{"formula": "AlGa3N3P", "sg": "No. 8", "xc": "GGA-PBEsol", "min. optical phonon freq. at Γ (imag. as negative) [cm^-1]": 89.92}
{"formula": "tantalum molybdenum carbide TaMoC2", "sg": "No. 187", "xc": "MACE-MPA-0 (machine-learned potential)", "min. optical phonon freq. at Γ (imag. as negative) [cm^-1]": 140.2}